Computed values

Q: What does r2SCAN + Boltzmann transport give for gamma-BeCu (remark: this method missed its lab check)?
A: The phonon-limited electrical resistivity at 295 K is 3.84 μΩ cm, the phonon-limited electrical resistivity at 373 K is 5.17 μΩ cm and the phonon-limited electrical resistivity at 673 K is 10.1 μΩ cm.

Task: estimate the r2SCAN + spin-orbit coupling + Boltzmann transport result for rock-salt hafnium(III) nitride (remark: the same calculation in r2SCAN missed its lab check).
Answer: phonon-limited electrical resistivity at 295 K 16.1 μΩ cm, phonon-limited electrical resistivity at 373 K 21.2 μΩ cm and phonon-limited electrical resistivity at 673 K 40.2 μΩ cm

Q: What does PBEsol + Boltzmann transport with electron-phonon scattering give for Cd3In (Pm-3m) (remark: the same calculation in r2SCAN missed its lab check; the lattice has imaginary phonons at 295 K in one or more functionals)?
A: The phonon-limited electrical resistivity at 295 K is 7.88 μΩ cm and the electron mean free path at 295 K, ρλ/ρ_ph is 10.6 nm.

Q: What does RPBE + Boltzmann transport with electron-phonon scattering give for tantalum dihydride (Fm-3m) (remark: the same calculation in r2SCAN missed its lab check)?
A: The phonon-limited electrical resistivity at 295 K is 20.9 μΩ cm and the electron mean free path at 295 K, ρλ/ρ_ph is 3.50 nm.

Q: What does r2SCAN + Boltzmann transport with electron-phonon scattering give for beta1-ZnNi (P4/mmm) (remark: this method missed its lab check)?
A: The a-axis phonon-limited resistivity at 295 K is 4.91 μΩ cm, the electrical resistivity due to phonon scattering at 295 K, current along c is 2.49 μΩ cm, the phonon-limited ρ (295 K, from direction-averaged σ) is 3.71 μΩ cm and the electron mean free path at 295 K, ρλ/ρ_ph is 26.9 nm.

Q: What does r2SCAN + Boltzmann transport with electron-phonon scattering give for C15 TaV2 (Fd-3m) (remark: this method missed its lab check; the mean free path is too short for Boltzmann transport to be reliable)?
A: The phonon-limited electrical resistivity at 295 K is 120 μΩ cm and the electron mean free path at 295 K, ρλ/ρ_ph is 0.781 nm.

Task: estimate the PBEsol + Boltzmann transport with electron-phonon scattering result for MoSi2-type ZnTi2 (I4/mmm) (remark: the same calculation in r2SCAN missed its lab check).
Answer: a-axis phonon-limited resistivity at 295 K 46.9 μΩ cm, electrical resistivity due to phonon scattering at 295 K, current along c 49.6 μΩ cm, phonon-limited ρ (295 K, from direction-averaged σ) 47.8 μΩ cm and electron mean free path at 295 K, ρλ/ρ_ph 2.05 nm

Q: What does r2SCAN + Boltzmann transport with electron-phonon scattering give for half-Heusler CuMgSb (F-43m) (remark: this method missed its lab check)?
A: The phonon-limited electrical resistivity at 295 K is 25.8 μΩ cm and the electron mean free path at 295 K, ρλ/ρ_ph is 23.7 nm.

Task: estimate the RPBE + Boltzmann transport result for Cu2CaGe2 (I4/mmm) (remark: the same calculation in r2SCAN missed its lab check).
Answer: a-axis phonon-limited resistivity at 295 K 14.3 μΩ cm, electrical resistivity due to phonon scattering at 295 K, current along c 7.55 μΩ cm and directionally averaged electron-phonon resistivity at 295 K 11.0 μΩ cm

Task: estimate the PBEsol + Boltzmann transport result for L12 Mg3In (Pm-3m) (remark: the same calculation in r2SCAN missed its lab check).
Answer: phonon-limited electrical resistivity at 295 K 5.86 μΩ cm, phonon-limited electrical resistivity at 373 K 7.51 μΩ cm and phonon-limited electrical resistivity at 673 K 13.7 μΩ cm

Task: estimate the r2SCAN + Boltzmann transport with electron-phonon scattering result for Heusler Cu2ZrAl (Fm-3m) (remark: this method missed its lab check).
Answer: phonon-limited electrical resistivity at 295 K 16.9 μΩ cm and electron mean free path at 295 K, ρλ/ρ_ph 7.28 nm

Task: estimate the PBEsol + Boltzmann transport with electron-phonon scattering result for NaCl-type scandium monophosphide (remark: the same calculation in r2SCAN missed its lab check).
Answer: phonon-limited electrical resistivity at 295 K 12.0 μΩ cm and electron mean free path at 295 K, ρλ/ρ_ph 29.1 nm